Computed values

crystal; space group; system; method; remark; Q (V_Hf mechanism, equilibrium, Hf-rich, from the most stable site) [eV]; Q (V_Hf mechanism, equilibrium, N-rich, from the most stable site) [eV]
HfN; Fm-3m; dissolved W, rich limits set by the pure elements or spontaneous vacancies, ignoring other compounds; PBEsol on r2SCAN geometries; the same calculation in r2SCAN missed its lab check; 6.19; 4.30